Calculated properties

GeSi3C3Sn (space group Amm2), (010) surface, 10.3 Å film by DFT-HSE06 (remark: doubtful) => density of electronic states g(E) within roughly 0.2 eV on either side of the Fermi level 0.209 states/eV per atom